According to LDA, Si-III has a lowest zone-center optical phonon frequency (negative if imaginary) of 160.3 cm^-1.
According to PBEsol, ordered Mg0.5Zn0.5O (space group P4/mmm, tetragonal) (uniaxial [110] strain of +3%) has a lowest zone-center optical phonon frequency (negative if imaginary) of 145.1 cm^-1 and a direction-averaged optical dielectric constant of 4.304.
At the PET-OMAD-S (machine-learned potential) level, Ag2PdH4 (space group I4/mmm, tetragonal) shows a lowest zone-center optical phonon frequency (negative if imaginary) of -184.1 cm^-1.
According to SevenNet-0 (machine-learned potential), Ag2VNbO6 (space group Fm-3m, cubic) has a lowest zone-center optical phonon frequency (negative if imaginary) of -224.6 cm^-1.
At the PET-OMAD-S (machine-learned potential) level, GeCP2H5I3 (space group Amm2, orthorhombic) (remark: doubtful: it relaxed to a cell whose proportions differ from the given one's by over 8%) shows a lowest zone-center optical phonon frequency (negative if imaginary) of -688.2 cm^-1.
At the PBEsol+D3 level, LiGaS2 (space group R3m, rhombohedral) shows a lowest zone-center optical phonon frequency (negative if imaginary) of 91.20 cm^-1.
At the GFN1-xTB (tight binding) level, C (space group R-3, rhombohedral) shows a lowest zone-center optical phonon frequency (negative if imaginary) of 755.2 cm^-1.
At the SevenNet-0 (machine-learned potential) level, a sheet of Sb2Se2Te (+3% biaxial strain in its plane) shows a lowest zone-center optical phonon frequency (negative if imaginary) of 24.05 cm^-1.